Calculated properties

When the (100) surface of Ti4CN (I-4m2) (6.2 Å film) is calculated with r2SCAN, the work function φ is 3.50 eV.
We ran r2SCAN on the (010) facet of NiPdCoFe₃ (#8) (7.2 Å film) and found that its work function φ is 4.59 eV.
When the (001) surface of TiGeSi (C2/c) (6.5 Å film) is calculated with PBE, the work function φ is 3.94 eV.
When the (10-10) surface of HfTi2N3 (P-3m1) (5.3 Å film) is calculated with SCAN, the work function φ is 4.15 eV.
We ran LDA on the (101) facet of Mn₂LaSi₂ (#139) (11.1 Å film) and found that its work function φ is 4.78 eV.
When the (101̄0) facet of InNiTh (#189) (18.8 Å film) is calculated with r²SCAN+rVV10, the work function φ is 3.17 eV.
When the (111) facet of Ti₂Ni (#225) (6.7 Å film) is calculated with PBE, the work function φ is 2.26 eV.
When the (100) surface of CoNi2Si6 (Immm) (3.8 Å film) is calculated with LDA, the work function φ is 4.80 eV.
As measured, CuO (tenorite, C2/c) has a work function of 5.3 eV. When the (101) facet of CuO (#131) (5.1 Å film) is calculated with PBE, the work function φ is 5.61 eV.
When the (010) facet of CoFeB₂ (#38) (8.6 Å film) is calculated with PBE, the work function φ is 4.75 eV.
When the (112̄0) facet of NbTaN₂ (#187) (7.3 Å film) is calculated with PBEsol, the work function φ is 4.30 eV.
We ran LDA on the (100) facet of B19 IrW (8.9 Å film) and found that its work function φ is 4.88 eV.
When a nanosheet of ZrSeTe (#156) (1 layer) is calculated with PBE+D3(BJ) (remark: doubtful), the work function φ is 4.87 eV.
When the (11-20) surface of PbCdTe2 (R-3m) (11.2 Å film) is calculated with PBEsol, the work function φ is 4.55 eV.
We ran PW91 on the (100) facet of MnCoKAs₂ (#119) (5.7 Å film) and found that its work function φ is 3.05 eV.
When a (111) film of Al (about 12 Å thick, with Sb for the outermost Al) is calculated with LDA, the work function φ is 4.28 eV.
We ran PBE+D3 on a nanosheet of SnGeBi₄Te₈ (#8) (2 layers) (remark: doubtful) and found that its work function φ is 5.10 eV.
When the (010) facet of NbVS₄ (#65) (16.6 Å film) is calculated with RPBE, the work function φ is 5.30 eV.
In the lab, NiSi (Pnma) shows a work function of 4.84 eV. We ran PBE on the (001) facet of orthorhombic NiSi (#62) (8.3 Å film) and found that its work function φ is 4.53 eV.
When the (110) facet of CaSr (#123) (14.4 Å film) is calculated with PBE, the work function φ is 2.65 eV.
We ran PBEsol on a slab cut parallel to the (001) plane of ZnMg₂ (about 14 Å thick, with In for the outermost Mg) and found that its work function φ is 4.00 eV.
When the (112̄0) facet of TaScC₂ (#166) (6.3 Å film) is calculated with r²SCAN+SOC, the work function φ is 3.46 eV.
When a slab cut parallel to the (100) plane of Co₂ThAs₂ (about 8 Å thick (on the ordered crystal's own axes), with Ru for the outermost Co) is calculated with LDA, the work function φ is 4.15 eV.
We ran PBEsol on the (001) facet of iridarsenite (IrAs₂) (8.5 Å film) and found that its work function φ is 4.90 eV.